DFT results

[r2SCAN+rVV10//rev-vdW-DF2] Rh(acac)3* → Rh(acac)2* + acac* on O-precovered Rh(211) (5.6 O/nm²), 1.78 nm² cell, acac: acetylacetonate (remark: the same calculation in rev-vdW-DF2 missed its lab check on clean surfaces' barriers; DFT didn't follow the whole path; the slab's lower magnetic state isn't used; the clean surface's value is doubtful; it binds differently on the clean surface): energy of the transition state less that on the clean surface, both relative to the gas = 1.78 eV
[r2SCAN ΔSCF on r2SCAN+rVV10 geometries] hydroxylated anatase TiO₂(001) at a terminal OH coverage of 4.7 nm⁻², C atom (bonded to 3 H and Si; one of 2 alike) of intact adsorbed SiMe2(NMe2)2, coverage 0.78 per nm² (remark: not checked against measurements; the real surface's full reconstruction is left out; at best metastable, as a reacted form is lower): core-level C 1s binding-energy shift (relative to C bonded to 3 H and Si in gaseous SiMe2(NMe2)2) = -0.38 eV, initial-state part of the C 1s shift (relative to C bonded to 3 H and Si in gaseous SiMe2(NMe2)2) = 0.74 eV, final-state (screening) part of the C 1s shift (relative to C bonded to 3 H and Si in gaseous SiMe2(NMe2)2) = -1.12 eV
[PBEsol (partly with r2SCAN force constants) + T-matrix and Boltzmann transport] GaAs (gallium(III) arsenide), manganese interstitial (Mnᵢ), charge +2, 5 unpaired electrons, no free-carrier scattering, 1e20 defects/cm³, 300 K, relaxation-time approximation (remark: the same calculation in r2SCAN missed its lab check on dopants that give free carriers; the defect's scattering is probably a little low; leaves out scattering by the defect's spin or reorientation): phonon frequency (below which 50% of the heat is carried) = 1.4 THz, phonon mean free path (below which 50% of the heat is carried) = 260 nm
[r2SCAN with HSE06 band edges] cubic strontium titanium oxide (Pm3̄m, No. 221), potassium replacing strontium (K_Sr) (remark: the perfect host is probably unstable at 0 K; a further charge may be stable; this method missed its lab check): only stable charge = -1 e